## monoclinic Mg2IrO4 in P2/m
vdW-DF-cx results
electronic density of states near the Fermi level (within about 0.2 eV): 0.634 states/eV per atom
largest on-site spin moment: 0.000 μ_B

## HfTaZr in Imma
vdW-DF3-opt2 results
electronic density of states near the Fermi level (within about 0.2 eV): 2.128 states/eV per atom